Compound	System	Method	Remark	Energy from the valence band maximum to the vacuum level (average of both surfaces) [eV]	E$_{vac}$ − E$_{CBM}$ averaged over both faces [eV]	Calculated band gap (counting any surface states) [eV]
freestanding HfO$_2$ membrane with (110) faces and 8 cation layers, derived from the monoclinic P21/c polymorph	peroxide-type oxygen adsorption on both sides, 3 O per side per 38 Å² cell	r²SCAN+rVV10	not checked against measurements; the k-mesh can miss a band edge	7.05	3.41	3.65
a free-standing (100) film of 10 cation layers cut from tetragonal (P42/nmc) ZrO2	indexed on a 3.6 × 3.6 × 5.2 Å cell, bare	one-shot HSE06 on r²SCAN+rVV10 orbitals and geometries	not checked against measurements; it may have no barrier to the lower form; only metastable; the k-mesh can miss a band edge	6.92	2.15	4.77